- cuprite (Cu₂O), substitutional Ba on the Cu site: HSE06 distance from the Ba atom to its nearest neighbour, O (charge +1) 2.46 Å, displacement of the Ba atom from the lattice site (charge +1) 0.72 Å
- MgAl₂O₄ spinel, substitutional Ba on the Mg site: DD-RSH-CAM distance from the Ba atom to its nearest neighbour, O (charge 0) 2.25 Å, displacement of the Ba atom from the lattice site (charge 0) 0.01 Å
- β-Ga₂O₃, substitutional Ba on the Ga site, Wyckoff position 4i, 4-fold coordinated by O, average bond length 1.85 Å: r2SCAN (remark: this charge state isn't settled) distance from the Ba atom to its nearest neighbour, O (charge +3) 2.47 Å, displacement of the Ba atom from the lattice site (charge +3) 1.20 Å
- cubic Y₂O₃ [Ia-3, cubic], substitutional Ba on the Y site, site 8a, first coordination shell 6 × O, average site–O distance 2.28 Å: HSE06 distance from the Ba atom to its nearest neighbour, O (charge +1) 2.50 Å, displacement of the Ba atom from the lattice site (charge +1) 0.02 Å, distance from the Ba atom to its nearest neighbour, O (charge 0) 2.53 Å, displacement of the Ba atom from the lattice site (charge 0) 0.03 Å, distance from the Ba atom to its nearest neighbour, O (charge -1) 2.57 Å, displacement of the Ba atom from the lattice site (charge -1) 0.00 Å
- low quartz (SiO₂), substitutional Ba on the Si site: HSE06 (remark: this charge state isn't settled) distance from the Ba atom to its nearest neighbour, O (charge +2) 2.56 Å, displacement of the Ba atom from the lattice site (charge +2) 1.61 Å, distance from the Ba atom to its nearest neighbour, O (charge +1) 2.32 Å, displacement of the Ba atom from the lattice site (charge +1) 1.50 Å, distance from the Ba atom to its nearest neighbour, O (charge -1) 2.37 Å, displacement of the Ba atom from the lattice site (charge -1) 1.22 Å
- monoclinic ZrO₂, substitutional Ba on the Zr site: r2SCAN distance from the Ba atom to its nearest neighbour, O (charge +2) 2.38 Å, displacement of the Ba atom from the lattice site (charge +2) 0.83 Å, distance from the Ba atom to its nearest neighbour, O (charge +1) 2.37 Å, displacement of the Ba atom from the lattice site (charge +1) 0.51 Å, distance from the Ba atom to its nearest neighbour, O (charge -1) 2.38 Å, displacement of the Ba atom from the lattice site (charge -1) 0.38 Å
- B4 ZnO, substitutional Ba on the Zn site: HSE06 (remark: this charge state isn't settled) distance from the Ba atom to its nearest neighbour, O (charge 0) 2.40 Å, displacement of the Ba atom from the lattice site (charge 0) 0.15 Å